Calculated properties

[GLLB-SC] Mg2Cd4S3Se3 (space group P3m1), pressure: 8 GPa: electron band mass = 0.20 m_e
[r2SCAN meta-GGA] SnHgBi4Te8, sheet: ⟨dNN⟩ = 3.016 Å, separation of the outermost nuclei along the surface normal = 11.56 Å, lattice parameter a = 4.438 Å, unit-cell edge length b = 7.651 Å, average distance from the Hg site to its 3 nearest neighbors = 2.760 Å
[DFT (PBE)] Sc2InN3 (space group P-3m1), pressure: 4.5 GPa: atomic volume = 11.8 Å³ per atom
[GW (G0W0 from PBE)] Ga2Al2PAs3 (space group P-4m2): calculated bandgap energy = 1.72 eV
[GW (G0W0 from PBE)] Ge4SSeTe2 (space group Pm): calculated lowest direct band-gap energy E_dir = 0.996 eV
[DFT (PBE)] L12 FeCu3 (remark: not the ground state): E_f = 0.22 eV per atom
[r2SCAN meta-GGA] CdMnTe2 (space group I-42d) (remark: not the ground state; doubtful: it includes the strain energy of another functional's geometry): E_f = -0.56 eV per atom
[HSE06 hybrid DFT] Rb2CsScF6 (space group I4/m), (110) biaxial strain, ε = +1.2%: calculated lowest direct band-gap energy E_dir = 8.232 eV